Computed values

According to ωB97M-V/SMD//B3LYP-D4 with no outer waters, the monocation [Co(C2H4NO2)(H2O)4]⁺ in water solution (octahedral, quartet, ligand bound by 1 O on N and 1 carbonyl O, protonated at amide N; ligand, in any protonation state: acetohydroxamate) has a Wiberg bond order from Co to the ligand's O on N of 0.27, a Wiberg bond order from Co to the ligand's carbonyl O of 0.18, a lowest Co–OH2 Wiberg bond index of 0.14 and a greatest Co–Ow Wiberg index among the water ligands of 0.15.